DFT results

| Formula | Space group | Case | Functional | Remark | Result |
|---|---|---|---|---|---|
| decomposition of SiH2I2* to SiH2I* + I* on the Co/Si termination of CoSi(100) in the presence of preadsorbed cobalt (20.5 atoms/nm²) | - | surface cell area 1.17 nm² | harmonic transition-state theory on rev-vdW-DF2 | this method missed its lab check on clean surfaces' barriers; an adsorbed state may be short-lived; further bonds break past the saddle | log10 of the reverse rate coefficient in s⁻¹ per surface site at 300 °C, for unit coverages of the reacting species -9.9 |
| bilayer of a-Hf0.5Zr0.5O2 on top of a-SiO2 | - | O vacancy (charge +2; 5.6 Å into the amorphous Hf0.5Zr0.5O2 from the interface; nearest its centre are Zr at 2.0 Å, O at 2.1 Å and O at 2.1 Å) in a stack | PBEsol on HSE06 geometries | atoms' shifts narrowly missed their lab check; one small model of the interface; includes a wider rearrangement of the stack | initial-state O 1s XPS shift produced by the defect at a single atomic site 3.6 Å from its center 0.24 eV; defect-induced initial-state O 1s binding-energy shift averaged over 2 atoms 3.8 Å from the defect center 0.35 eV; initial-state Hf 4f XPS shift produced by the defect at a single atomic site 3.8 Å from its center 0.26 eV; initial-state O 1s XPS shift produced by the defect at a single atomic site 3.9 Å from its center 0.28 eV |
| (01-12) GaF3 with one additional GaF3 unit | - | reaction Ga(C2H5)2* + F* + Zn(C2H5)2(g) → Ga(C2H5)3* + ZnF(C2H5)(g) at the added Ga atom (originally bonded to 6 F), 2.01 nm² surface cell | ωB97M-V//r²SCAN+rVV10 | not checked against measurements; a state may be metastable | reaction energy ΔE for taking up the ligand 0.53 eV |
| Ti2CN | I41/amd | Au on N's site, an ordered alloy | r2SCAN | - | Au Bader charge -0.89 e; Au site moment, m(Au) 0 Bohr magnetons; relaxation volume 18.4 Å3; minimum Au-Ti distance 2.41 Å; minimum Au-C distance 3.03 Å; minimum Au-N distance 3.05 Å |
| zinc-blende ZnS | - | substitutional Cr impurity at the Zn site, net spin moment: 3 μB for charge +1, 4 μB for charge 0 | DD-r²SCAN | such values missed their lab check | reorganization energy in charge state +1, from the optimized geometry of charge state 0 0.48 eV; Huang-Rhys parameter for charge state +1, from the relaxed geometry of charge state 0 19; effective phonon frequency ħΩ for charge state +1 in the +1/0 configuration coordinate diagram 23 meV; reorganization energy in charge state 0, from the optimized geometry of charge state +1 0.49 eV; Huang-Rhys parameter for charge state 0, from the relaxed geometry of charge state +1 20; effective phonon frequency ħΩ for charge state 0 in the +1/0 configuration coordinate diagram 23 meV |
| interstitial O atom close to the interface between SiO2 and 4H-SiC(11-20) | - | 1.7 Å into the 4H-SiC from interface 2, bonded to 3 Si at charge +2, bonded to 1 C + 1 Si at charge -2 | r2SCAN | one site in one model; includes a wider rearrangement of the stack; the same calculation in HSE06 missed its lab check | E(0/-2) − E_V in terms of the 4H-SiC valence band edge 2.53 eV |
| single sodium adatom on a bare MgO(100) surface | - | - | transition-state theory on HSE06//r²SCAN+rVV10 with r²SCAN+rVV10's prefactor | the same calculation in r2SCAN+rVV10 missed its lab check on barriers | hopping rate per path in the easiest direction at 25 °C 4.8e+10 s⁻¹; hopping rate per path in the easiest direction at 100 °C 1.2e+11 s⁻¹ |
| amorphous GaZnO_x (Ga/Zn = 2/1) | - | O atom (bonded to 3 Ga at 1.85 to 1.93 Å), non-defective cell, melt-quench realization 4 | HSE06 on r²SCAN geometries | such values missed their lab check; a learned potential made the glass | NQCC C_Q for ¹⁷O 5.30 MHz |